r2SCAN meta-GGA run on an O vacancy with added S near the interface of amorphous SiO2 on amorphous InGaZnO4, 5.6 Å into the amorphous SiO2 from interface 1 (remark: one site in one model; a lower state of another sort isn't counted; not checked against measurements) finished: defect passivation reaction energy, orthorhombic S8 chemical-potential reference, exothermic negative, EF at midgap of amorphous InGaZnO4 = 0.90 eV, energy of the passivation reaction with H2S that releases H2 (negative = exothermic), EF at midgap of amorphous InGaZnO4 = 1.18 eV